First-principles data

Within r2SCAN+rVV10, TiV₂O₄ (Cmmm) is found to have a volume of 10.5 Å³/atom.
Within DFT-r2SCAN, La₃B₂N₄ (Immm) is found to have an energy of formation of -1.52 eV/atom.